Computed values

the conversion of [Co(H2O)6]²⁺ to [Co(C3H10N2)(H2O)4]²⁺ in water with uptake of one C3H10N2 and loss of 2 H2O (ligand, in any protonation state: 1,3-diaminopropane) was studied in ωB97M-V/C-PCM//B3LYP-D4 with no outer waters (remark: the same calculation in ωB97M-V/SMD missed its lab check), where its log10 K_assoc at T = 25 °C equals 12.8.
O_i defect in amorphous In-Ga oxide, cation ratio In:Ga = 3:1 (at a site where it rests at charge 0 as a peroxide ion, with O bonded to Ga at 1.95 Å, In at 2.22 Å, and O bonded to Ga at 1.93 Å, In at 2.33 Å, Fermi level at the conduction band minimum, against ½O2) was studied in HSE (remark: a learned potential made the glass; not checked against measurements, and a related check on crystals missed; a single hole may be bound too weakly; one site in one model), where its defect formation energy, q = -1 equals 1.02 eV.
Within PBE0-D3(BJ)//ωB97X-D3(BJ), the product complex of the gas-phase abstraction TiCpCl3 + CH3 → TiCpCl2 + CH3Cl (doublet) (remark: not checked against measurements) is found to have a H − H(separated reactants) at 298 K of -45.4 kJ mol⁻¹.
An O atom (bonded to 1 In and 2 Ga; 3.11 Å from the defect) at an O vacancy (charge +2; the missing O was bonded to 3 Ga; nearest metals Ga at 2.0 Å, Ga at 2.1 Å, Ga at 2.2 Å, Ga at 2.9 Å and Ga at 3.5 Å) in amorphous indium gallium zinc oxide with an atomic ratio of In:Ga:Zn = 1:4:1 was studied in LAK on r2SCAN geometries (remark: such values missed their lab check; a learned potential made the glass; includes a lasting rearrangement of the glass), where its oxygen-17 quadrupolar coupling C_Q equals 4.10 MHz.
Within HSE, N on O's site in amorphous In-Ga-Zn oxide (In:Ga:Zn = 3:1:2) (at an O site originally bonded to In at 2.08 Å, In at 2.09 Å, In at 2.12 Å, Fermi level at the conduction band minimum, against ½N2 and ½O2) (remark: a learned potential made the glass; not checked against measurements, and a related check on crystals missed; a single hole may be bound too weakly; one site in one model) is found to have a defect formation energy, q = 0 of 4.51 eV.
tellurium-doped GaAs (F-43m) with a dopant concentration of 6.9×10²⁰ atoms/cm³ (3.12% of the arsenic replaced) (periodic array of neutral dopants, at the undoped r2SCAN lattice, no spin-orbit coupling) was studied in TASK on r2SCAN geometries (remark: the same calculation in HSE06 missed its lab check), where its Burstein–Moss shift of the undoped host at the same electron concentration in the rigid-band approximation equals 0.728 eV, its optical effective mass of the undoped host in the rigid-band approximation at the same electron concentration equals 0.209 m₀ and its unscreened plasma frequency ħω_p (rigid-band model of the undoped host, same electron density) equals 2.13 eV.
Within r²SCAN, orthorhombic ZrPdGe (Pnma, #62) (r2SCAN structure, axes b < a < c) (remark: its Fermi surface is small, so slight doping could change this greatly) is found to have a mean Fermi velocity vF of 3.30 ×10⁵ m/s.
Within transition-state theory on HSE06-D3(BJ)//r2SCAN+rVV10, the reaction O-H* + SiMe2(NMe2)2 → O-SiMe2(NMe2)* + HNMe2 (SiMe2(NMe2)2 = bis(dimethylamino)dimethylsilane) on amorphous SiO2 with 4.1 OH per 100 Å² of surface (1.45 nm² cell, gas at 10 Pa) (remark: r2SCAN+rVV10 missed its lab check on sticking probabilities; one patch of a glass that a learned potential made; the slab has a lower form) is found to have an activation energy for reaction out of the adsorbed state from the Arrhenius equation at 250 °C of 0.70 eV, a lg(k/s⁻¹) for the reaction starting from the adsorbed state, 250 °C of 4.6, a log10(k_−1/s⁻¹) for the reverse step at 250 °C of 0.2 and a log10 of the fraction of impinging molecules that react at 250 °C of -4.0.
Within r2SCAN+rVV10 with PBEsol's Born charges and ε∞, Ba-substituted perovskite SrTiO3 (1 Ba on Sr sites per 4 formula units) ((110) film at +2% biaxial strain, space group Pm, pseudocubic axes a ≤ b, single domain at 0 K and fixed strain) (remark: this method missed its lab check; for one orientation of the dopants; the field probably drives it into or near another form; the cell is polar, so this may be a frozen ferroelectric's response; omits the quantum motion that keeps real SrTiO3 non-polar) is found to have a cross-plane relative permittivity εr from the D–E chord between ±1 MV/cm of 283, an induced OOP polarization at a bias field of 1 MV/cm of 24.96 μC/cm² and a stored energy density at an out-of-plane field of 1 MV/cm of 12.35 J/cm³.
Within scalar-relativistic LDA, an isolated pair of neutral Cr and Bi atoms (lowest electronic state found, head-on collision, by centre-of-mass energy) (remark: not checked against measurements) is found to have an internuclear separation at closest approach for E = 300 eV of 0.900 Å, an internuclear separation at closest approach for E = 1000 eV of 0.658 Å and an internuclear separation at closest approach for E = 3000 eV of 0.4747 Å.
A gain peak (mostly the antisymmetric deformation of CH3 bonded to Si) in the infrared difference spectrum (after less before, reacting groups only, field normal to the surface, 20 cm-1 line width) of the step Si-H* + SiMe3(NMe2) → Si-SiMe3* + HNMe2 on H-terminated Si0.5Ge0.5(100)-(2×1) (one H per dimer atom) (1.2 nm² cell) was studied in r2SCAN+rVV10 (remark: one random arrangement of the alloy; the product may have lower forms), where its harmonic vibrational frequency equals 1433 cm-1.
Within optB88-vdW//rev-vdW-DF2, CH2NH on the Co/Si-terminated (110) surface of CoSi2 (remark: the same calculation in rev-vdW-DF2 missed its lab check) is found to have an energy of adsorption (negative = exothermic) of -2.00 eV and a formation energy (gas-phase references: CH4, NH3, H2) of 0.35 eV.
the gas-phase reaction Ga(NH2) → Ga + NH2 was studied in r2SCAN-D4//PBE0-D3(BJ) (remark: not checked against measurements), where its bond-breaking enthalpy at 298 K equals 349.2 kJ mol⁻¹.
the gas-phase reaction Mg(OEt)2 → MgH(OEt) + MeCHO was studied in r2SCAN-D4//PBE0-D3(BJ) (remark: not checked against measurements; the saddle lies below the separated products), where its HTS − H_reactants at 298 K, single step equals 121.8 kJ mol⁻¹.
thermal ALD of Ru on Ru(0001) using Ru(acac)2(CO)2 and SiH4 (doses: 10 Pa for 2 s then 100 Pa for 10 s, with 5 s purges, acac: acetylacetonate) was studied in a mean-field microkinetic model on optB88-vdW//rev-vdW-DF2 (worse than guessing on published processes) (remark: this model missed its lab check; the model has no sink for the precursor's carbon, so any that stays limits growth; no growth of Ru, with solid SiC favoured; that may be false, as this functional puts deposition too far uphill), where its net per-cycle Ru growth at 100 °C equals 0.00 atoms/nm², its net per-cycle Ru growth at 200 °C equals 0.00 atoms/nm², its net per-cycle Ru growth at 300 °C equals 0.00 atoms/nm² and its net per-cycle Ru growth at 400 °C equals 0.00 atoms/nm².
Within ωB97M-V//ωB97X-D3(BJ), gaseous HfH2Cl (name: chlorodihydridohafnium) (remark: not checked against measurements) is found to have a vertical ionization energy of 7.89 eV, a first adiabatic ionization energy of 7.40 eV and an E(neutral) − E(anion) with both at the neutral equilibrium geometry of 0.68 eV.
a Si dangling bond (backed by two Ge and one Si) with added S near the interface of HfO2/SiO2 on Si0.75Ge0.25(001) strained to Si (0.6 Å into the Si0.75Ge0.25 from interface 4, the lower (001) face of Si0.75Ge0.25 against SiO2) was studied in TASK (remark: one site in one model; one charge is only metastable; a lower structure may be missing; the passivant also bonds to other atoms; the same calculation in HSE06 missed its lab check), where its ε(+1/-1) − E_VBM, Si0.75Ge0.25 equals -0.37 eV and its ε(0/-1) − E_VBM, Si0.75Ge0.25 equals -0.76 eV.
the gas-phase reaction Zr(NMe2)4 + NH3 → Zr(NH2)(NMe2)3 + HNMe2 was studied in CCSD(T)//PBE0-D3(BJ) (remark: not checked against measurements; the saddle lies below the separated products; the barrier from the reactants' complex may be much higher), where its HTS − ΣH(separated reactants) at 298 K, one step equals 8.0 kJ mol⁻¹.
Within r²SCAN, an O atom (neighbours Zn at 1.97 Å (which has 3 O), Zn at 2.03 Å (4 O), In at 2.17 Å (5 O), In at 2.43 Å (4 O); 3.01 Å from the defect) at an O vacancy (charge +1; the missing O was bonded to 1 In and 2 Zn; nearest metals Zn at 1.9 Å, In at 2.0 Å, Zn at 2.4 Å, Zn at 2.8 Å and In at 3.4 Å) in amorphous indium gallium zinc oxide with an atomic ratio of In:Ga:Zn = 1:1:2 (remark: not checked against measurements; a learned potential made the glass; this form is never the stable one in HSE06) is found to have a ¹⁷O Fermi contact term of -75.0 MHz, a smallest-magnitude ¹⁷O A-tensor principal component of -62.0 MHz, a principal value of A(¹⁷O) with the second-largest magnitude of -63.0 MHz and a principal value of A(¹⁷O) with the largest magnitude of -99.0 MHz.
a Ge dangling bond (Ge_3≡Ge•) with added H near the Al2O3/Ge(001) interface (0.3 Å into the Ge from interface 1, the upper (001) face of Ge against Al2O3) was studied in HISS (remark: one site in one model; includes a wider rearrangement of the stack; a lower structure may be missing; not checked against measurements), where its energy gained on binding a free hydrogen atom when the Fermi level lies at the valence band maximum of germanium equals 1.07 eV, its H binding energy with respect to the isolated atom, Fermi energy at the centre of the Ge band gap (positive if binding is favourable) equals 1.54 eV and its energy required to remove H as a free atom with EF at the bottom of the Ge conduction band equals 2.00 eV.
an H-occupied O vacancy in amorphous Ga-Zn oxide with Ga:Zn = 1:1 (mean over sites) was studied in r²SCAN (remark: a learned potential made the glass; not checked against measurements), where its ΔE per H for filling the vacancy from H2(g), q = 0 (empty) → +1 (filled), EF = E_CBM (negative = favorable) equals -0.16 eV and its ΔE per H for filling the vacancy from H2(g), q = +2 (empty) → +1 (filled), EF = E_CBM (negative = favorable) equals -0.92 eV.
tetragonal zinc phosphide was studied in RPBE//rev-vdW-DF2 (remark: not checked against measurements), where its formation free energy at 200 °C with harmonic phonons, referenced to solid Zn and black phosphorus equals -0.245 eV atom⁻¹, its formation free energy at 300 °C with harmonic phonons, referenced to solid Zn and black phosphorus equals -0.248 eV atom⁻¹ and its formation free energy at 400 °C with harmonic phonons, referenced to solid Zn and black phosphorus equals -0.250 eV atom⁻¹.
Within HSE, Co at the Zn position in zinc oxide (ZnO) (charge +1, spin 2, about Cs symmetry, nucleus: O with 1 Co at 1.86 Å and 3 Zn at 2.02 to 2.06 Å, 1.86 Å from the atom with the most spin) is found to have a ¹⁷O Fermi contact term of -14.5 MHz, an anisotropic ¹⁷O hyperfine coupling constant b (A∥ = a + 2b) of -3.52 MHz, a ¹⁷O quadrupole coupling constant of -1.11 MHz, a ηQ of 0.63, a spin-up minus spin-down electron count in the atom's Voronoi cell of 0.200 electrons and an atomic s spin population ρs (PAW sphere) of 0.008 electrons.
Within RPBE//r2SCAN+rVV10, the reaction F(g) → F(surface) on Cu(111) surface carrying 6.1 adsorbed fluorine atoms per nm², with no termination before adsorption (0.66 nm² cell) (remark: r2SCAN+rVV10 missed its lab check) is found to have a mean reaction energy between zero coverage and this coverage of -3.42 eV.